{"formula": "LaNOs", "sg": "No. 131", "xc": "DFT-r2SCAN", "remark": "the magnetic order is undecided", "magnetic moment per atom [Bohr magnetons per atom]": 0.05}
{"formula": "KPb₂Te₄Tl", "sg": "No. 121", "xc": "DFT-r2SCAN", "cell volume per atom [Å3/atom]": 34.3}